Computed values

cubic radium osmium oxide (RaOs2O6) (Fd-3m, No. 227) was studied in r²SCAN, where its formation enthalpy equals -1.63 eV/atom. Within GGA-PBE, tetragonal tantalum iridium indium antimonide (Ta2Ir2InSb) (I-42d, No. 122) is found to have a formation enthalpy of -0.42 eV/atom. Within HSE, Sr2CdP2 (Cmc21) is found to have a formation enthalpy of -1.02 eV/atom. Within r²SCAN, orthorhombic Cr1 H2 Li1 O1 (Imm2, No. 44) is found to have a formation enthalpy of -0.87 eV/atom. Within rev-vdW-DF2, orthorhombic potassium gold sulfide (KAuS) (Cmcm, No. 63) is found to have a formation enthalpy of -0.79 eV/atom. Within r2SCAN+rVV10, SiPN3 (P21) is found to have a formation enthalpy of -0.87 eV/atom. Within GGA-PBE, CsCl-type VRu is found to have a formation enthalpy of -0.23 eV/atom. Within r2SCAN+U, NaV3O8 (P2/c) is found to have a formation enthalpy of -2.32 eV/atom. tetragonal Br1 I1 O1 Rb4 (I4mm, No. 107) was studied in r2SCAN+rVV10, where its formation enthalpy equals -1.55 eV/atom. Within r²SCAN, hexagonal cerium rhodium arsenide (CeRhAs) (P-6m2, No. 187) is found to have a formation enthalpy of -1.23 eV/atom. Within r²SCAN, Zr2CrH6 (I4/mmm) (no spin) is found to have a formation enthalpy of -0.35 eV/atom. Within r²SCAN, tetragonal intermetallic Ca2Bi5 (P4/mbm, No. 127) is found to have a formation enthalpy of -0.43 eV/atom.